DFT results

r2SCAN+U predicts that MgV$_2$O$_2$F$_6$ (P1, No. 1) has an average Bader volume of Mg of 5.0 Å3, an average Bader volume of V of 7.0 Å3, an average Bader volume of O of 15.5 Å3 and an average Bader volume of F of 15.9 Å3.
r2SCAN+rVV10 gives BaC$_2$O$_4$·2H$_2$O (P2$_1$/c, No. 14) an average Bader volume of Ba of 23.6 Å3, an average Bader volume of H of 1.8 Å3, an average Bader volume of C of 4.5 Å3 and an average Bader volume of O of 16.2 Å3.